Simulation summary

[r2SCAN] sinoite (Si2N2O), chromium incorporated on the silicon sublattice, most stable geometry for each charge state (remark: not checked against measurements): transition level above valence band (-1/-2) = 4.65 eV, pressure coefficient of the transition level's height above the valence band (-1/-2) = 32 meV/GPa, pressure coefficient of the transition level's depth below the conduction band (-1/-2) = 35 meV/GPa
[HSE06] Zr monovacancy in a freestanding 1T-phase ZrS2 monolayer (remark: one charge is never the lowest in HSE06 (negative U); such values missed their lab check): transition level above valence band (+2/+1) = 0.75 eV, transition level below conduction band (+2/+1) = 1.30 eV, transition level relative to the vacuum level (+2/+1) = -6.36 eV, transition level above valence band (+1/0) = 0.19 eV, transition level below conduction band (+1/0) = 1.87 eV, transition level relative to the vacuum level (+1/0) = -6.92 eV